Computed values

orthorhombic AgScSe2 in P212121 by r2SCAN → average volume per atom 22.3 Å³/atom